Calculated properties

Hf2Mo3VC6 (space group P3m1), on the lattice of Hf2Ta3VC6 | SG4 | density of states within about 0.4 eV of the Fermi level: 0.469 states/eV per atom